First-principles data

When an O atom (bonded to 2 Ga and 1 Zn; 2.71 Å from the defect) at interstitial H (charge +1; as a hydroxyl; nearest metals Zn at 2.3 Å, Zn at 2.6 Å, Zn at 2.6 Å, Zn at 2.7 Å and Ga at 2.8 Å) in amorphous InGaZnO4 is calculated with LAK on r2SCAN geometries (remark: such values missed their lab check; a learned potential made the glass), the ¹⁷O quadrupolar coupling constant C_Q is 4.72 MHz. When an O atom (bonded to 4 In; 3.03 Å from the defect) at an O vacancy (charge +2; the missing O was bonded to 3 In; nearest metals In at 2.4 Å, In at 2.6 Å, In at 2.8 Å, In at 3.8 Å and In at 3.9 Å) in am-In2O3 is calculated with LAK on r2SCAN geometries (remark: such values missed their lab check; a learned potential made the glass), the ¹⁷O quadrupolar coupling constant C_Q is -3.68 MHz. We ran DFT-r2SCAN on an O atom (bonded to 3 In; 2.50 Å from the defect) at interstitial H (charge -1; as a hydroxyl; nearest metals In at 2.5 Å, Zn at 2.6 Å, In at 2.7 Å, In at 2.7 Å and In at 3.0 Å) in a-InGaZnO (In:Ga:Zn = 4:1:1) (remark: such values missed their lab check; a learned potential made the glass; it may ionize in a larger cell; metals trap two of the electrons, and in HSE06 such forms are almost never as stable as charge +1) and found that its ¹⁷O quadrupolar coupling constant C_Q is 3.76 MHz and its ηQ is 0.24. We ran HSE06 on r2SCAN geometries on an O atom (bonded to 3 In and 1 Zn at 2.00 to 2.19 Å) in a-InGaZnO (In:Ga:Zn = 2:2:1) (melt-quench model no. 3, without defects) (remark: such values missed their lab check; a learned potential made the glass) and found that its ¹⁷O quadrupolar coupling constant C_Q is 1.41 MHz. When an O atom (bonded to 1 Ga and 3 Zn; 2.63 Å from the defect) at an O vacancy (charge 0; the missing O was bonded to 2 In and 2 Zn; nearest metals In at 1.7 Å, In at 2.2 Å, Zn at 2.2 Å, Zn at 2.6 Å and In at 3.4 Å) in a-InGaZnO (In:Ga:Zn = 4:2:3) is calculated with HSE06 on r2SCAN geometries (remark: such values missed their lab check; a learned potential made the glass), the ¹⁷O quadrupolar coupling constant C_Q is 1.73 MHz. When an O atom (bonded to 1 Ga and 3 Zn; 2.77 Å from the defect) at interstitial H (charge -1; as H on metal; nearest metals Ga at 1.6 Å, Ga at 2.2 Å, Ga at 3.0 Å, Zn at 3.1 Å and Zn at 3.3 Å) in amorphous Ga-Zn-O with Ga:Zn = 1:1 is calculated with DFT-r2SCAN (remark: such values missed their lab check; a learned potential made the glass; usually not the lowest form at this charge), the ¹⁷O quadrupolar coupling constant C_Q is -1.03 MHz and the ηQ is 0.27. When an O atom (bonded to 3 In and 1 Ga; 3.51 Å from the defect) at an O vacancy holding one H (charge +1; as H on metal; the missing O was bonded to 1 In, 1 Ga and 2 Zn; nearest metals Ga at 1.8 Å, Zn at 2.0 Å, In at 2.1 Å, Zn at 2.7 Å and Zn at 3.0 Å) in a-InGaZnO (In:Ga:Zn = 5:1:6) is calculated with LAK on r2SCAN geometries (remark: such values missed their lab check; a learned potential made the glass), the ¹⁷O quadrupolar coupling constant C_Q is -1.91 MHz. When an O atom (bonded to 2 In and 2 Zn; 3.87 Å from the defect) at an O vacancy holding two H (charge +2; as one H on metal and a hydroxyl; the missing O was bonded to 2 In and 1 Zn; nearest metals Zn at 1.9 Å, In at 2.0 Å, In at 2.3 Å, In at 3.2 Å and In at 3.4 Å) in amorphous In-Zn-O with In:Zn = 1:1 is calculated with HSE06 on r2SCAN geometries (remark: such values missed their lab check; a learned potential made the glass), the ¹⁷O quadrupolar coupling constant C_Q is 2.83 MHz. When an O atom (bonded to 1 Ga and 2 Zn at 1.89 to 1.95 Å) in a-InGaZnO (In:Ga:Zn = 1:1:2) (melt-quench model no. 4, without defects) is calculated with r2SCAN with semicore states (remark: such values missed their lab check; a learned potential made the glass), the ¹⁷O quadrupolar coupling constant C_Q is 4.86 MHz. We ran LAK on r2SCAN geometries on an O atom (bonded to 1 In and 2 Ga at 1.86 to 2.22 Å) in a-InGaZnO (In:Ga:Zn = 1:2:1) (melt-quench model no. 2, without defects) (remark: such values missed their lab check; a learned potential made the glass) and found that its ¹⁷O quadrupolar coupling constant C_Q is 4.63 MHz. When an O atom (bonded to 4 In at 2.15 to 2.22 Å) (the 3rd highest in coupling of 3 such) in a-InGaZnO (In:Ga:Zn = 5:1:3) (melt-quench model no. 1, without defects) is calculated with LAK on r2SCAN geometries (remark: such values missed their lab check; a learned potential made the glass), the ¹⁷O quadrupolar coupling constant C_Q is -2.25 MHz. We ran LAK on r2SCAN geometries on an O atom (bonded to 2 In and 1 Zn; 3.07 Å from the defect) at an O vacancy (charge +2; the missing O was bonded to 2 In and 1 Ga; nearest metals In at 2.2 Å, Ga at 2.7 Å, Zn at 2.7 Å, In at 2.7 Å and Zn at 3.0 Å) in a-InGaZnO (In:Ga:Zn = 2:1:1) (remark: such values missed their lab check; a learned potential made the glass; the sign means little, as η is near 1) and found that its ¹⁷O quadrupolar coupling constant C_Q is -5.49 MHz. When an O atom (bonded to 1 In, 1 Ga and 1 Zn; to 2 In, 1 Ga and 1 Zn without the defect; 2.42 Å from the defect) at an O vacancy (charge 0; the missing O was bonded to 2 In and 1 Ga; nearest metals In at 1.5 Å, In at 1.6 Å, Ga at 2.9 Å, Ga at 3.1 Å and In at 3.4 Å) in amorphous In-Ga-Zn oxide (In:Ga:Zn = 3:1:2) is calculated with HSE06 on r2SCAN geometries (remark: such values missed their lab check; a learned potential made the glass; it may ionize in a larger cell; includes a lasting rearrangement of the glass), the ¹⁷O quadrupolar coupling constant C_Q is 5.01 MHz. When an O atom (bonded to 3 In and 1 Zn; 3.90 Å from the defect) at interstitial H (charge +1; as a hydroxyl; nearest metals Zn at 2.5 Å, In at 2.6 Å, Zn at 2.6 Å, Zn at 2.6 Å and Zn at 2.6 Å) in amorphous In-Zn-O with In:Zn = 1:3 is calculated with HSE06 on r2SCAN geometries (remark: such values missed their lab check; a learned potential made the glass; the sign means little, as η is near 1), the ¹⁷O quadrupolar coupling constant C_Q is -1.92 MHz. We ran LAK on r2SCAN geometries on an O atom (bonded to 2 In and 1 Ga at 1.84 to 2.13 Å) in amorphous In-Ga-Zn oxide (In:Ga:Zn = 10:1:1) (defect-free, quenched sample 1) (remark: such values missed their lab check; a learned potential made the glass) and found that its ¹⁷O quadrupolar coupling constant C_Q is 2.96 MHz. When an O atom (bonded to 2 Ga and 1 Zn; 3.38 Å from the defect) at an O vacancy holding two H (charge 0; as two H on metals; the missing O was bonded to 1 In, 1 Ga and 2 Zn; nearest metals Ga at 1.8 Å, Zn at 1.8 Å, Zn at 2.5 Å, In at 2.9 Å and Zn at 3.5 Å) in a-InGaZnO (In:Ga:Zn = 1:3:6) is calculated with HSE06 on r2SCAN geometries (remark: such values missed their lab check; a learned potential made the glass; includes a lasting rearrangement of the glass), the ¹⁷O quadrupolar coupling constant C_Q is 5.19 MHz. When an O atom (bonded to 3 In and 1 Ga; 3.48 Å from the defect) at an O vacancy (charge 0; the missing O was bonded to 1 In and 2 Ga; nearest metals Ga at 1.5 Å, Ga at 1.6 Å, In at 2.3 Å, In at 3.5 Å and Ga at 3.6 Å) in amorphous In-Ga-O with In:Ga = 1:1 is calculated with LAK on r2SCAN geometries (remark: such values missed their lab check; a learned potential made the glass; includes a lasting rearrangement of the glass), the ¹⁷O quadrupolar coupling constant C_Q is -2.06 MHz. When an O atom (bonded to 3 In and 1 Zn at 2.05 to 2.28 Å) in a-InGaZnO (In:Ga:Zn = 2:1:2) (melt-quench model no. 1, without defects) is calculated with r2SCAN with semicore states (remark: such values missed their lab check; a learned potential made the glass), the ¹⁷O quadrupolar coupling constant C_Q is 2.05 MHz. When an O atom (bonded to 3 Ga; 3.91 Å from the defect) at an O vacancy (charge 0; the missing O was bonded to 3 Ga; nearest metals Ga at 1.3 Å, Ga at 1.7 Å, Ga at 2.4 Å, Ga at 3.3 Å and Ga at 3.7 Å) in am-Ga2O3 is calculated with LAK on r2SCAN geometries (remark: such values missed their lab check; a learned potential made the glass), the ¹⁷O quadrupolar coupling constant C_Q is 6.82 MHz.